compound  system  theory  remark  zero-point correction to the reaction energy (from the free gas and the empty glass) [eV]
Ga<sub>2</sub>O<sub>3</sub> in non-crystalline form  reaction Ga-O + HCl → Ga-Cl + H-O of one molecule with one Ga-O bond, representative scissile bond of 2.01 Å, attacked Ga center 6-fold coordinated by O, departing O 3-fold by Ga, angled 107° and 131° from that bond  r2SCAN+rVV10  a learned potential made the glass; other bonds change too; the molecule falls apart with no barrier  0.18